Simulation summary

When the (101) surface plane of LuRuB₂ (space group Pnma) is calculated with r2SCAN, the work function is 2.73 eV.
When the (101̄) surface plane of NbSe₃ (space group P2₁/m) is calculated with r²SCAN+rVV10, the work function is 4.75 eV.
When the (101̄3) surface plane of Hf₃C₂N (space group P3̄m1) is calculated with r2SCAN, the work function is 3.42 eV.
We ran r2SCAN on the (321) surface plane of tetragonal Mo₅Si₃ and found that its work function is 4.39 eV.
When the (111) surface of Ta4CN (space group C2/m) is calculated with r2SCAN, the work function is 4.04 eV.
We ran r2SCAN on the (010) surface of Sc7Ni2Te2 (space group Imm2) and found that its work function is 3.75 eV.
We ran r2SCAN on the (527̄0) surface plane of TcFe₁₂ (space group R3̄) and found that its work function is 4.85 eV.
When the (311̄) surface plane of NaHf₃N₄ (space group C2/m) is calculated with r2SCAN, the work function is 2.04 eV.
When the (10-12) surface of V2Ru3In (space group P-3m1) is calculated with r2SCAN, the work function is 4.62 eV.
When the (021) surface plane of Zr₅Ge₄ (space group Pnma) is calculated with r2SCAN, the work function is 3.85 eV.
We ran r2SCAN on the (101̄) surface plane of BeHf₆N₄ (space group C2/m) and found that its work function is 3.59 eV.
We ran r2SCAN on the (010) surface plane of La₃Ni (space group Pnma) and found that its work function is 2.70 eV.
We ran PBEsol on the (221) surface plane of Cr3Si-type V₃As and found that its work function is 3.98 eV.
When the (001) surface plane of La₂Cu₂Ga (space group Immm) is calculated with r2SCAN, the work function is 2.03 eV.
When the (012) surface of Y4HgSe2 (space group Cmcm) is calculated with r²SCAN+rVV10, the work function is 3.62 eV.
We ran r²SCAN+rVV10 on the (011) surface plane of Zr₃PbC (space group Cmcm) and found that its work function is 3.69 eV.